DFT results

DFT-r2SCAN gives the Rb-Tl compound Rb5Tl9 (No. 189) a V/N of 40.0 Å3/atom.